First-principles data

[DFT (r2SCAN)] Mn₆Co₆Ga₃Ge (manganese cobalt gallium germanide) (space group R3̄m) (remark: the magnetic order is undecided): net magnetization = 0.75 μB per atom